Computed values

Crystal, Symmetry, System, Theory, Remark, Result
rock-salt HfN, "Fm-3m, no. 225", -, DFT-PBE, -, density of states within about 0.2 eV of the Fermi energy 0.300 states/eV per atom; mean Fermi velocity ⟨vF⟩ 10.89 10⁵ m/s
AgMgN, "Pnma, no. 62", "(010) slab, slab thickness = 5.4 Å", RPBE, doubtful, density of states within about 0.2 eV of the Fermi energy 0.289 states/eV per atom
FeRu, P4/mmm, "(110) surface, 9.1 Å film", DFT-PBE, doubtful, density of states within about 0.2 eV of the Fermi energy 1.743 states/eV per atom
Pd, Fm-3m, "(001) surface, 7.8 Å film", r2SCAN+SOC, -, density of states within about 0.2 eV of the Fermi energy 1.946 states/eV per atom
VReSi4, C2/m, "(100) surface, 7.7 Å film", DFT (LDA), -, density of states within about 0.2 eV of the Fermi energy 0.701 states/eV per atom
PtNiGeSi, P21/m, "(010) surface, 7.1 Å film", DFT-PBE, -, density of states within about 0.2 eV of the Fermi energy 0.441 states/eV per atom
W3Mo2Si10, Fmmm, "(010) surface, 7.9 Å film", DFT-PBE, -, density of states within about 0.2 eV of the Fermi energy 0.556 states/eV per atom
NiPdSi2, "Pmn21, no. 31", -, DFT-PBEsol, -, density of states within about 0.2 eV of the Fermi energy 0.290 states/eV per atom; G_Hill 70.37 GPa; polycrystalline Young's modulus (Hill) 186.3 GPa; Poisson's ratio νH in the Hill approximation 0.324; polycrystalline P-wave velocity 6.237 km s⁻¹; vt (polycrystal) 3.185 km s⁻¹
FeSi2V, "P21, no. 4", "(100) slab, slab thickness = 9.1 Å", DFT (LDA), doubtful, density of states within about 0.2 eV of the Fermi energy 1.018 states/eV per atom
N5Ti3Zr2, "C2/m, no. 12", "(100) slab, slab thickness = 4.5 Å", DFT-PBE, -, density of states within about 0.2 eV of the Fermi energy 0.485 states/eV per atom
L11 PtCu, R-3m, "(10-10) surface, 6.3 Å film", DFT (LDA), -, density of states within about 0.2 eV of the Fermi energy 0.813 states/eV per atom
rock-salt YSb, Fm-3m, "(001) surface, 15.3 Å film", WC, -, density of states within about 0.2 eV of the Fermi energy 0.144 states/eV per atom
HfS3TeZr, "Cm, no. 8", -, PBE+D3(BJ), doubtful, density of states within about 0.2 eV of the Fermi energy 0.106 states/eV per atom
tetragonal WSi2, I4/mmm, "(001) surface, 15.6 Å film", DFT-PBEsol, -, density of states within about 0.2 eV of the Fermi energy 0.362 states/eV per atom
AlGeNa, "P4/nmm, no. 129", "(100) slab, slab thickness = 6.2 Å", DFT-PBEsol, -, density of states within about 0.2 eV of the Fermi energy 0.296 states/eV per atom
InSb, -, "slab model of the (100) surface, thickness ~14 Å, Bi replacing the outermost Sb atoms", PBE+D3(BJ), -, density of states within about 0.2 eV of the Fermi energy 0.443 states/eV per atom